Simulation summary

spinel tritin tetranitride in Fd3̄m, substitutional P on the N site, μi fixed by the host's decomposition phases by r²SCAN with HSE06 band edges (remark: further charges may be stable) => formation energy (charge +4, Fermi level at VBM) -0.12 eV, formation energy (charge +1, Fermi level at VBM) 3.00 eV, formation energy (charge 0, Fermi level at VBM) 3.96 eV
Sr₂Ti₂Sb₂OF₂ in I4/mmm, neutral O vacancy, oxygen chemical potential at its upper limit by r²SCAN => defect formation energy 5.84 eV
LiYbCu₂P₂(0001) slab in P3̄m1, terminated by a half layer of Li over Cu by r²SCAN => γ_surf 0.61 J/m2
cubic yttrium sesquioxide, complex of substitutional Si on the Y site and interstitial O by HSE06 => complex binding energy (Fermi energy at mid-gap, energy released on pairing) 1.02 eV
ZnGa₄As₄S in R3m, Ga vacancy, 3a site at (0, 0, 0.4) by HSE06 => E(−2/−3) - E_VBM 0.84 eV, E_CBM - E(−2/−3) 0.59 eV
RbZn(HSeO₃)₂Cl in P2/c, substitutional F on the O site, 4g position, fractional coordinates 0.03, 0.22, 0.93, growth environment where the defect forms most readily by r²SCAN with HSE06 band edges => formation energy (charge +1, Fermi level at VBM) -1.37 eV, formation energy (charge 0, Fermi level at VBM) 1.19 eV, formation energy (charge -1, Fermi level at VBM) 4.51 eV
Nb₅Ge(001) slab in Cmmm, terminated by a half layer of Nb₂Ge over 3 Nb by r²SCAN => γ_surf 2.44 J/m2
MgSiTeO₆(101̄0) slab in P3̄1c, terminated by SiO₂ (out of SiTeO₂) over 2 O, Te (out of SiTeO₂) and 2 O by r²SCAN => γ_surf 1.62 J/m2
La₃Y₂Mg₃(011) slab in Immm, terminated by a half layer of Mg over La and Y by r²SCAN => electron work function 3.06 eV
LaBi₃Te₆ in P2₁/m, substitutional Zr on the La site by HSE06 => E(+1/0) - E_VBM 0.95 eV, E_CBM - E(+1/0) 0.18 eV
β-Ga2O3 in C2/m, Zn on Ga's site, site 4i at 0.09 0 0.29 by r²SCAN with HSE06 band edges (remark: further charges may be stable) => emission linewidth at 300 K for electron capture by the 0 charge state 0.64 eV
YZnAl in P6₃/mmc, neutral Zn vacancy, zinc chemical potential at its upper limit by r²SCAN => unrelaxed defect formation energy 2.13 eV
m-hafnium(IV) oxide, complex of substitutional Si on the Hf site and substitutional Ta on the Hf site by PBE0 => complex binding energy ((Si_Hf–Ta_Hf)•• from Si_Hf• + Ta_Hf•, energy released on pairing) 0.12 eV, complex binding energy ((Si_Hf–Ta_Hf)• from Si_Hf× + Ta_Hf•, energy released on pairing) 0.39 eV, complex binding energy ((Si_Hf–Ta_Hf)× from Si_Hf× + Ta_Hf×, energy released on pairing) 0.27 eV, complex binding energy ((Si_Hf–Ta_Hf)′ from Si_Hf′ + Ta_Hf×, energy released on pairing) 0.20 eV
Hf₂Pt₂InSb(101) slab in I4̄2d, terminated by Pt over HfSb and, on the other side, terminated by HfSb over Pt by r²SCAN => average surface energy of the two slab faces 1.85 J/m2, energy separation of unfilled surface states below the conduction-band bottom 0.52 eV, average of the principal surface stresses (mean of both faces, tension positive) 1.2 N/m
P-copper(I) tetrathiomolybdate, substitutional Mg on the Cu site, under the most favorable growth conditions for the defect by r²SCAN+rVV10 with HSE06 band edges (remark: further charges may be stable) => formation energy (charge +1, Fermi level at VBM) 1.21 eV, formation energy (charge 0, Fermi level at VBM) 2.10 eV
Mg2Si2AsP3 in C2, (30-1) surface, ending in P over Mg2Si2AsP by r²SCAN => outward relaxation of surface P atoms relative to the slab center 0.20 Å
Li2SnTeO6 in Pnn2, (100) surface, ending in O over 2 O, from the bulk band edges by HSE06 => conduction band minimum below the vacuum level 4.92 eV
Gd2HfO5 in Cmcm, (100) surface, ending in Gd2HfO5 over Gd2HfO5, from the bulk band edges by r²SCAN => conduction band minimum below the vacuum level 1.12 eV
Cd₀.₃₆₄Mg₀.₆₃₆Se in P6₃mc, randomly mixed alloy by r²SCAN+rVV10 => mixing enthalpy 2.3 meV/atom, solid-solution interaction parameter W 0.019 eV per shared site, crystal density 4.18 g/cm^3, excess volume relative to Vegard's law -0.1 %
BaHf₂O₅ in C2/m, Hf vacancy, Wyckoff 4i, x = 0.29, y = 0, z = 0.13, growth conditions giving the defect its lowest formation energy by r²SCAN with HSE06 band edges => defect formation energy with EF halfway between the VBM and CBM -0.44 eV
Mn5Ge2 in Ibam, (010) surface, ending in half a plane of Mn over Mn and Ge by r²SCAN => outward relaxation of surface Mn atoms relative to the slab center 0.10 Å
Sr2PdIrO6 in C2/m, (100) surface, ending in Sr over O, from the bulk band edges by r²SCAN => conduction band minimum below the vacuum level 2.21 eV
15R-zinc monosulfide(011̄2) slab in R3m, terminated by a half layer of S over Zn, S and Zn, from the bulk band edges by HSE06 => IP 6.95 eV [observed: ZnS (phase not stated): ionisation energy 7.5 eV (photothreshold)]
sellaite (magnesium difluoride), substitutional Sc on the Mg site by HSE06 => zero-phonon transition energy for hole capture by the q = 0 defect 7.68 eV, relaxation energy E_rel (hole capture, initial charge 0) 1.70 eV, mean phonon energy of the q → q + 1 hole-capture transition with q = 0 60 meV, Huang–Rhys factor (lower bound) for hole capture in the 0 charge state 28.2, classical barrier ΔEb for non-radiative hole capture in the 0 charge state 5.26 eV, emission peak energy for radiative hole capture in charge state 0 5.98 eV
Nb₅Te₄ in I4/m, Si in dilute solid solution by r²SCAN (remark: it replaces Te) => ΔH_sol at saturation 1.40 eV, volume difference relative to the pure host -5.4 Å³ per solute atom
Ba₆PdN in C2/m by r²SCAN+rVV10 => Ba–N nearest-neighbor distance 2.76 Å, Ba–Pd nearest-neighbor distance 3.10 Å
Ba4RhPd in C2/c by r²SCAN+rVV10 => E_exf per unit area 34.6 meV Å⁻², exfoliation energy per atom 164 meV/atom, monolayer density of states at the Fermi level 0.81 per eV per atom, monolayer work function 2.44 eV, layer thickness d (between outermost atomic centres) 6.74 Å
LaRhIn in P-62m, (11-21) surface, ending in 2 Rh over 2 La by r²SCAN => electron work function 3.22 eV
ordered Hf₀.₅Zr₀.₅O₂ in Pc, complex of substitutional Al on the Hf site and substitutional Mg on the Hf site, ordered alloy structure by PBE0 (remark: the host may rearrange around Al_Hf–Mg_Hf(-1)) => E(−1/−3) - E_VBM 2.19 eV
BaIr₂In₉ in P6/mmm, neutral Ba vacancy, barium chemical potential at its upper limit by r²SCAN => unrelaxed defect formation energy 2.40 eV, Δμ_tot 0.0 μ_B
bixbyite diindium trioxide, complex of substitutional C on the O site and an O vacancy by PBE0 (remark: C_O–v_O(+8) may not be converged; C_O–v_O(+6) may not be converged; the host may rearrange around C_O–v_O(+8)) => E(+8/+6) - E_VBM 1.16 eV
NaP15 in P-1, (1-11) surface, ending in 3 P over 3 P and 3 P, from the bulk band edges by HSE06 => IP 5.82 eV